First-principles data

Formula & Space group & Functional & Remark & Result \\
\hline
D022 Al3Ta & I4/mmm, tetragonal & DFT (r2SCAN) & - & bulk modulus 143 GPa \\
BaO-terminated barium zirconate (001) covered by zirconium(0001) & - & r²SCAN+rVV10 with HSE06 band edges & - & electron barrier 0.433 eV \\
arsenic(0001)–1L zirconium disulfide interface & - & r²SCAN+rVV10 & - & unrelaxed work of separation 0.387 J/m²; spacing 2.80 Å; work function of the contact 4.29 eV; change of vacuum level on adding the sheet 1.00 eV \\
orthorhombic barium bromide (001)/orthorhombic ScAlN2(010) [wurtzite (10-10)] heterojunction, fit 2 & - & r²SCAN+rVV10 with HSE06 band edges & - & valence offset (film less substrate) -2.18 eV; conduction offset (film less substrate) -1.20 eV \\
silica with a Pt3Pd metal gate & - & DFT (r2SCAN) & a learned potential made the glass & effective work function 5.03 eV; work function of the parted electrode 5.08 eV; unrelaxed work of separation 0.467 J/m² \\
Ta3P & I-4, tetragonal & DFT (r2SCAN) & - & formation energy -0.65 eV per atom \\
hexagonal niobium diselenide (0001)/tetragonal Ta2Se(001) & - & r²SCAN+rVV10 & - & work of separation 0.556 J/m²; shortest distance across 3.27 Å; contact potential 2.03 eV \\
Zn8TeSe2S5 & P1, triclinic & DFT (r2SCAN) & - & electronic permittivity by r2SCAN 5.95 \\
orthorhombic platinum digermanide (010)/B1 magnesium oxide (100) & - & r²SCAN+rVV10 & this method failed a lab check: work of separation & work of separation 0.725 J/m² \\
face-centered cubic aluminum(100) contact to cubic barium stannate (100) & - & r²SCAN+rVV10 with HSE06 band edges & this method failed a lab check: a barrier's change between two metals on one substrate & electron barrier -1.46 eV; hole barrier 4.04 eV \\
Mn2MgCa2As2O2 & I4/mmm, tetragonal & DFT (r2SCAN) & - & magnetic moment 0.00 μB per atom \\
P63/mmc TaS2(0001) on P63/mmc Ti(0001) & - & r²SCAN+rVV10 & - & work of separation 3.34 J/m²; shortest distance across 2.36 Å; contact potential 1.44 eV \\